* LaZnPO [P4/nmm]: r2SCAN meta-GGA ΔH_f -2.1 eV atom⁻¹
* tetragonal Ag2FeSnTe4 [I-42m]: r2SCAN meta-GGA mass density 5.85 g/cm3, formation energy with respect to competing phases 31 meV/atom, cohesive energy 2.98 eV atom⁻¹
* Li3Mg4Zn2 [P-3m1]: r2SCAN meta-GGA mass density 2.55 g/cm3, formation energy with respect to competing phases 3 meV/atom, cohesive energy 1.74 eV atom⁻¹, electronic DOS g(E_F) 0.29 per eV per atom
* orthorhombic yttrium orthochromite (YCrO3) [Pnma]: r2SCAN meta-GGA maximum local magnetic moment 2.34 μ_B, J_s 0.00 T, E(lowest non-FM order) − E(FM) -34 meV per magnetic atom; vs experiment: ordered moment 2.96 μB (for Cr, 4.2 K)
* tetragonal AlBi2In [I-42d]: r2SCAN meta-GGA width of the spectral range with hyperbolic behavior 0.00 eV, CIE 1976 a,b chroma 4, L* value 69, CIE a* 4, CIELAB yellow-blue coordinate b* 1, flat-surface solar absorptance 56 %
* tetragonal La4Sb2Te [I-42d]: r2SCAN+rVV10 modulus of rigidity (G) 31 GPa, Young's modulus 79 GPa
* cubic Al5O12Sc3 (100) [Ia-3d]: r2SCAN meta-GGA surface energy 1.8 J m-2
* tetragonal Cu2GeMgTe4 [I-42m]: r2SCAN+rVV10 ΔH_f -0.3 eV atom⁻¹
* rhombohedral PbSb2Te4 [R-3m]: HSE06 hybrid DFT computed E_g (direct) 0.61 eV
* orthorhombic Al6Cr [Cmcm], wavelength: 633, thickness: 10: r2SCAN meta-GGA CIELAB yellow-blue coordinate b* -2, CIE 1976 a,b chroma 2, flat-surface solar absorptance 38 %, T_vis (daylight, 10 nm thick film) 10 %, width of the spectral range with hyperbolic behavior 0.00 eV, difference in %R between polarizations (λ = 633 nm) 9 points
* monoclinic Mg2Te3Zn (010) [Cc]: r2SCAN meta-GGA ionization energy 6.0 eV
* TiCrC2 [P63/mmc]: the RPA on the bulk modulus (on r2SCAN's orbitals) B_RPA 292 GPa
* Pd2CuBe [P4/mmm], (001) surface: r2SCAN meta-GGA surface energy 1.8 J m-2
* orthorhombic HN2Zr6 [Pnnm]: r2SCAN meta-GGA bulk modulus B_0 142 GPa
* scheelite hafnium germanate: r2SCAN meta-GGA net magnetic moment μ 0.0 μB/atom
* triclinic bismuth antimonate (BiSbO4) [P-1], (001) surface plane: r2SCAN meta-GGA ionization energy 5.8 eV
* Sc3SiSe2 [Immm]: r2SCAN meta-GGA mass density 4.33 g/cm3, formation energy with respect to competing phases -1 meV/atom, cohesive energy 5.18 eV atom⁻¹, electronic DOS g(E_F) 0.32 per eV per atom
* m-lithium metazirconate: HSE06, with r2SCAN's spin-orbit correction computed band gap energy E_g of the photodiode material 5.52 eV
* tetragonal Al2AsSb [I-42d], temperature: 300: r2SCAN meta-GGA κ_L,c(300 K) from DFT (r2SCAN) + phonon BTE 40.73 W/mK
* Cu2In2SiS6 [Cc], (110) surface: r2SCAN+rVV10 surface energy 0.6 J m-2
* RhCu8 [I4/mmm], (411) surface: r2SCAN meta-GGA surface energy 1.8 J m-2
* thiospinel CoNi2S4: G0W0@r2SCAN τ_e at 2 eV (G₀W₀) 2.5 fs, G0W0 electron inelastic mean free path at 2 eV 0.5 nm, G0W0 electron inelastic mean free path at 5 eV 1.71 nm, G0W0 hole lifetime at 2 eV 4.4 fs, hole IMFP at 2 eV (G0W0) 0.4 nm
* rhombohedral Ag2Al7Ca3 [R-3m]: r2SCAN meta-GGA mass density 3.60 g/cm3, formation energy with respect to competing phases -6 meV/atom, cohesive energy 3.43 eV atom⁻¹, electronic DOS g(E_F) 0.38 per eV per atom
* cubic CdNa [Fd-3m]: r2SCAN meta-GGA bulk modulus B_0 26 GPa